Simulation summary

compound	space group	system	method	remark	result
Cl in place of one Rh atom 2.2 Å below the Rh(111) surface	-	-	rev-vdW-DF2	-	vertical position of Cl above the clean surface's outermost atoms -1.48 Å; Cl offset from the lattice site 0.68 Å; d_min(Cl–Rh) 2.30 Å; Cl Bader charge -0.28 e; maximum host-atom displacement 0.17 Å
Si(100)-(2×1):H with one H per dimer atom	-	etch step (*Si)2(*SiH)SnH + F2(g) → (*Si)(*SiH)SnHF + *SiF (F2 breaking the Sn-Si back bond; Sn in place of the reacting Si atom), lateral cell size: 1.18 nm²	r²SCAN+rVV10	not checked against measurements	reaction energy from separated reactants to product -6.24 eV
gas-phase ion-pair dissociation e⁻ + RuOBr → RuBr⁺ + O⁻ + e⁻	-	-	PBE0-D3(BJ)//ωB97X-D3(BJ)	not checked against measurements; a ground state's spin is unsure	thermodynamic threshold energy at 0 K 11.22 eV
tetragonal (P42/nmc) Hf0.5Zr0.5O2:Al with Al at a cation-site fraction of 12.5% and compensating V_O at an O-site fraction of 3.12%	-	unstressed, disorder represented by a single Hf14Zr14Al4O62 quasirandom cell	DFT (LDA)	not checked against measurements; the tetragonal cell is distorted, and is tetragonal only on average	orientationally averaged ε∞ 5.10
amorphous 1:1:2 indium-gallium-zinc oxide	-	In atom (neighbours O at 2.06, 2.10, 2.28 and 2.33 Å; H at 1.72 Å; nearest metal Zn at 3.06 Å; 1.72 Å from the defect) at an O vacancy holding two H (charge +2; as one H on metal and a hydroxyl; the missing O was bonded to 2 In and 2 Zn; nearest metals In at 2.0 Å, Zn at 2.5 Å, In at 2.8 Å, Zn at 3.1 Å and Zn at 3.5 Å)	DFT (r2SCAN)	such values missed their lab check, which had only other elements; a learned potential made the glass; the sign means little, as η is near 1	QCC C_Q for In-115 -359 MHz; EFG asymmetry parameter η 0.93
aqueous species MoF(H2O)5²⁺	-	octahedral quartet, three unpaired electrons	ωB97M-V/SMD//B3LYP-D4 with 12 explicit outer waters	-	total IAO charge of the explicit outer hydration shell 0.69 e
C15 Al2Sc	Fd-3m	structure optimized with r2SCAN	DFT (r2SCAN)	-	ρ₀λ product (constant mean free path approximation) 13.8 ×10⁻¹⁶ Ω m²
MgAl2Si2	P-3m1	structure optimized with r2SCAN	DFT (r2SCAN)	-	G/A (ballistic) across (0001) 0.114 ×10¹⁵ S/m²; G/A (ballistic) across (10-10) 0.105 ×10¹⁵ S/m²; G/A (ballistic) across (11-20) 0.105 ×10¹⁵ S/m²; G/A (ballistic) across (10-11) 0.109 ×10¹⁵ S/m²
adsorbate-free Cu (111) facet	-	C atom (bonded to H, C and N; one of 2 alike) of intact adsorbed 1,3-dimethylimidazol-2-ylidene, adsorbate coverage of 1.14 per nm²	r²SCAN on r²SCAN+rVV10 geometries	the hole is probably overscreened in this small cell; a charge-transfer final state, so the main line may lie higher	final-state partial charge on C from Bader analysis, including the charge of the core hole -0.83 e; gain in QTAIM electron population of the adsorbate due to the core hole (exaggerates the charge transfer) 0.74
bare (0001) face of cobalt	-	reaction Ru(tmm)(CO)3 → C7H5O3Ru* + H* (by C-H scission; Ru(tmm)(CO)3 = tricarbonyl(trimethylenemethane)ruthenium) at a full inhibitor layer of acetylacetone (enol) (bound by Hacac → C5H7O2* + ½ H2; 2.7 per nm²), 1.47 nm² periodic slab model	r²SCAN+rVV10	an unconfirmed saddle; the inhibitors move aside, over an unknown barrier	QTAIM charge of the reacting C atom at the transition state -0.45 e; QTAIM charge of the reacting H atom at the transition state -0.11 e
Si0.5Ge0.5(100)-(2×1), with one F on each dimer atom	-	etch step (*Si)GeF3 + H(g) → *Si• + GeHF3(g) (H• breaking the last Ge-Si back bond, from the Ge side; once the site has reacted with 2 F2), starting geometry around one Ge atom: Ge-F bonds of 1.70, 1.74 and 1.75 Å, Ge-Si bond of 2.38 Å, in a cell of 1.22 nm²	rev-vdW-DF2//r²SCAN+rVV10	not checked against measurements; one random arrangement of the alloy	E_ads of the reactant prior to reaction (more negative = stronger binding) -0.04 eV; overall reaction energy, separated reactants to separated products -1.43 eV
isolated neutral Ta–Tl atom pair	-	lowest-energy state found, with respect to the isolated atoms	scalar-relativistic LDA	not checked against measurements; lacks spin-orbit coupling, which matters here	E_int at R = 1.2 Å 134.4 eV; E_int at R = 1.3 Å 87.82 eV; E_int at R = 1.4 Å 57.74 eV; E_int at R = 1.5 Å 37.96 eV; E_int at R = 1.6 Å 24.82 eV; E_int at R = 1.8 Å 9.788 eV
4H-silicon carbide	P63mc	hydrogen–magnesium defect pair (H_i–Mg_Si), 4H polytype, charge +1, spin 1, on the quasi-cubic site of Si, about Cs symmetry, nucleus: Si with 4 C at 1.85 to 1.88 Å, 1.85 Å from the atom with the most spin, mean of 2 alike	r²SCAN on HSE06 geometries	the isotropic part lacks core polarization	isotropic hyperfine constant a(²⁹Si) 12.3 MHz; ²⁹Si dipolar hyperfine coupling T (A∥ = a_iso + 2T) 0.29 MHz
amorphous InGaZnO4 of low density (5.24 g/cm³)	-	O atom (bonded to 2 In, 1 Ga and 1 Zn; 2.73 Å from the defect) at an O vacancy holding one H (charge -1; as H on metal; the missing O was bonded to 1 In, 2 Ga and 1 Zn; nearest metals Zn at 1.6 Å, In at 2.0 Å, Ga at 2.3 Å, In at 3.2 Å and Ga at 3.4 Å)	DFT (r2SCAN)	such values missed their lab check; a learned potential made the glass; it may ionize in a larger cell; metals trap two of the electrons, and in HSE06 such forms are almost never as stable as charge +1	¹⁷O quadrupole coupling C_Q (eQV_zz/h) 2.76 MHz; EFG asymmetry parameter η 0.69
ruthenium metal (Ru)	P63/mmc	Br at a vacancy trap site	r²SCAN+rVV10 on rescaled r²SCAN geometries	not checked against measurements; the small cell strains the interstitial, raising its energy	common logarithm of the vacancy content per matrix atom that puts half of the Br in Br–vacancy complexes at 100 °C -117.0; common logarithm of the vacancy content per matrix atom that puts half of the Br in Br–vacancy complexes at 400 °C -65.6; common logarithm of the vacancy content per matrix atom that puts half of the Br in Br–vacancy complexes at 800 °C -41.7
LaPtAl	Pnma	r²SCAN meta-GGA geometry, axes labelled c, a, b from longest to shortest	hybrid DFT (HSE06)	-	(ρ₀λ)_a, constant mean free path 28.8 ×10⁻¹⁶ Ω m²; resistivity–mean free path product for transport along b, constant-λ approximation 28.3 ×10⁻¹⁶ Ω m²; resistivity–mean free path product for transport along c, constant-λ approximation 44.7 ×10⁻¹⁶ Ω m²; constant-mean-free-path ρλ (harmonic mean over the three principal axes) 32.5 ×10⁻¹⁶ Ω m²
amorphous Si3N4 with 4.3 NH2 and 4.3 NH per nm²	-	tricarbonyl(2,3-dimethylbutadiene)ruthenium adsorbed on a full inhibitor layer of acetic acid (bound by AcOH + NH2* → C2H3O2* + NH3; 4.3 per nm²), 1.16 nm² cell	optB88-vdW//r²SCAN+rVV10	not checked against measurements; one patch of a glass that a learned potential made; the slab has a lower form	molecular ΔE_ads (negative for binding) -0.92 eV
zincblende gallium(III) phosphide	-	zinc on the gallium site (ZnGa), q = -1, defect density 1×10²⁰ cm⁻³, without phonon-carrier scattering	PBEsol (partly with r²SCAN force constants) + T-matrix and Boltzmann transport	the same calculation in r2SCAN missed its lab check on dopants that give free carriers; the defect's scattering is probably a little low	κph at 300 K for a 20 nm phonon-boundary scattering length 7.78 W m⁻¹ K⁻¹; κph at 300 K for a 100 nm phonon-boundary scattering length 20.3 W m⁻¹ K⁻¹; κph at 300 K for a 1000 nm phonon-boundary scattering length 50.1 W m⁻¹ K⁻¹
the gas-phase abstraction MoF5 + SiH3 → MoF4 + SiH3F	-	-	ωB97X-D3(BJ)	-	R_Mo–F (reacting bond in reactant 1) 1.81 Å; Mayer bond order of the reacting Mo-F bond in the first reactant 0.96; Hirshfeld stockholder charge of the first reactant's molybdenum atom 1.08 e
low-k organosilicate glass (SiCOH) with a 1:3 CH3:Si ratio (Si30C10O55H30 supercell)	-	reaction Si-CH3 + HCl → Si-Cl + CH4 of one molecule with one Si-CH3 bond, at one 1.84 Å bond picked for a low product, with the attacked Si bonded to 3 O and 1 C, and the leaving C to 3 H and 1 Si at angles of 111°, 111° and 111° to the bond, at the transition state	r²SCAN+rVV10	the glass is a bond-switching model	attacked-Si Bader charge 3.16 e; leaving C Bader charge -0.50 e; Bader charge on the Cl atom of the molecule -0.69 e; q_Bader(transferred H) 0.13 e
sinoite (disilicon dinitride oxide)	-	vacancy on the nitrogen sublattice (VN), charge +2, spin 1/2, about C1 symmetry, nucleus: Si with 1 O at 1.59 Å and 2 N at 1.68 to 1.69 Å, 3.09 Å from the atom with the most spin	hybrid DFT (HSE06)	this charge is never the stable one; the isotropic part lacks core polarization	isotropic hyperfine constant a(²⁹Si) -138 MHz; ²⁹Si dipolar hyperfine coupling T (A∥ = a_iso + 2T) -19.6 MHz
OH-terminated amorphous HfO2 (6.7 OH nm⁻²)	-	surface Hf atom (bonded to 7 O; 2.6 Å below the adsorbate-free surface's top heavy atom) beside intact adsorbed Sn(NMe2)4, adsorbate coverage of 0.84 per nm²	HSE06 ΔSCF on r²SCAN+rVV10 geometries	its lab check passed, but had no case like this; one small patch, and a learned potential made the glass; its calibration, in a metal, may not carry over; at best metastable, as a reacted form is lower; a bond of the surface opens; less sure for a transition metal in a compound	EB(Hf 4f7/2) (adsorbate-free surface E_vac = 0, calibrated to one experimental line) 21.13 eV
amorphous 1:3:2 indium-gallium-zinc oxide	-	O atom (bonded to 1 Ga and 3 Zn at 1.87 to 2.12 Å), pristine, quenched model 4	r²SCAN with semicore states	such values missed their lab check; a learned potential made the glass	¹⁷O quadrupole coupling C_Q (eQV_zz/h) 1.79 MHz
gas-phase dissociative electron attachment e⁻ + InMe2(NHtBu) → InMe2 + NHtBu⁻	-	-	PBE0-D3(BJ)//ωB97X-D3(BJ)	not checked against measurements	thermodynamic threshold energy at 0 K 2.25 eV
fifth transition state in the aqueous cleavage of the Sn-O bond of Sn(CH3)(OH)2-OSn(OH)2CH3 (a cluster model of a tin-oxo resist) by two HF	-	3 further explicit waters, etchant at 1 mol/L, its parts already together, a path on which the metal first binds the new group; at this point: Sn-O breaks	B3LYP-D4/C-PCM	-	Sn(central)–O(leaving) bond length 3.127 Å; unsigned wavenumber of the imaginary mode 54 cm⁻¹
gas-phase dissociation Sb(OMe)⁻ → Sb + OCH3⁻	-	-	ωB97M-V//ωB97X-D3(BJ)	not checked against measurements	E_diss at 0 K 2.18 eV
bare (110) face of tungsten	-	NH3 adsorbed on a full inhibitor layer of bis(dimethylamino)dimethylsilane (bound by SiMe2(NMe2)2 → SiC4H12N* + C2H6N*; 1.3 per nm²), 1.48 nm² periodic slab model	r²SCAN+rVV10	-	closest approach of the molecule's N to any surface W atom 2.25 Å; Bader net charge of the adsorbate 0.05 e
gaseous GaMeI2	-	name: diiodo(methyl)gallium	B2GP-PLYP-D3(BJ)//ωB97X-D3(BJ)	not checked against measurements	AIE 8.92 eV; adiabatic electron affinity Eea 1.38 eV
OH-terminated amorphous SiO2 (4.1 OH nm⁻²)	-	O atom (in a molecule with no bond to the surface; bonded to H and C; donating an H bond to O) of intact adsorbed tBuCOOH, adsorbate coverage of 0.69 per nm²	PBEsol ΔSCF on r²SCAN+rVV10 geometries	its lab check passed, but had no case like this; one small patch, and a learned potential made the glass; the surface is metastable, as it has a lower form	EB(O 1s) (adsorbate-free surface E_vac = 0, calibrated to one experimental line) 539.40 eV; ΔBE(O 1s) vs. the substrate peak 1.24 eV
amorphous 5:1:3 indium-gallium-zinc oxide	-	O atom (bonded to 3 In and 1 Zn; to 2 In and 1 Zn without the defect; 3.39 Å from the defect) at interstitial H (charge -1; as a hydroxyl; nearest metals Ga at 2.4 Å, Ga at 2.6 Å, Zn at 2.6 Å, In at 2.7 Å and In at 2.8 Å)	HSE06 on r²SCAN geometries	such values missed their lab check; a learned potential made the glass; it may ionize in a larger cell; metals trap two of the electrons, and in HSE06 such forms are almost never as stable as charge +1; includes a lasting rearrangement of the glass	¹⁷O quadrupole coupling C_Q (eQV_zz/h) -2.61 MHz
Ta(110) (clean surface)	-	ordered monolayer of the carboxylic acid C5H10O2 (R-COOH → RCOO* + ½ H2, R = butyl), Γ = 3.72 molecules nm⁻², 2/cell	r²SCAN+rVV10 on rev-vdW-DF2 geometries	not checked against measurements	work function of the surface without the monolayer 5.01 eV
native oxide of tungsten, modeled as amorphous WO3 with 4.1 OH per nm²	-	reaction O-H* + MoO2Cl2 → O-MoO2Cl* + HCl at a full inhibitor layer of (dimethylamino)trimethylsilane (bound by SiMe3(NMe2) + H* → SiC3H9* + C2H7N; 2.7 per nm²), less one molecule per cell,, 1.46 nm² periodic slab model	optB88-vdW//r²SCAN+rVV10	not checked against measurements; one patch of a glass that a learned potential made	apparent activation energy relative to the separated reactants 0.58 eV; activation barrier from the adsorbed state 1.40 eV; ΔETS = ETS(with inhibitor) − ETS(without inhibitor), best site on each surface 0.86 eV; E(adsorbed products) − E(separated reactants) 0.19 eV; overall reaction energy, separated reactants to separated products 0.55 eV